## Mn substituting for Al at the Σ11 (113)[1-10] symmetric tilt grain boundary in L12 Al3Sc, one solute atom per 1.11 nm²
DFT (PBEsol) results
remark: not checked against measurements
solute binding energy at the most stable site relative to a substitutional site in bulk Al3Sc, negative if bound: 0.06 eV